Calculations on Zn3Se2Te in I-4m2 (uniaxially strained by +1% along [100]) with DFT-r2SCAN yield a threshold energy for strong absorption (10 per micrometer) of 3.003 eV, a spectral reflectance at 589 nm of 23.57 %, an index of refraction at 589 nm of 2.874, an extinction coefficient κ (λ = 589 nm) of 0.182, an index of refraction at 193 nm of 1.804 and an extinction coefficient κ (λ = 193 nm) of 2.182.